DFT results

Al2O3/GaN(0001), O atom (bonded to 3 Al at 1.73 to 1.89 Å; 2.2 Å from the defect's centre; 3.0 Å into the amorphous Al2O3 from the interface at the Ga face (0001) of GaN) at an O vacancy (charge 0; 3.6 Å into the amorphous Al2O3 from the interface at the Ga face (0001) of GaN) in a stack
functional: r2SCAN ΔSCF on HSE06 geometries
remark: atoms' shifts narrowly missed their lab check; one small model of the interface; the glass has partly ordered
O 1s core-level shift (CLS) referenced to the same atom in the defect-free cell: 0.14 eV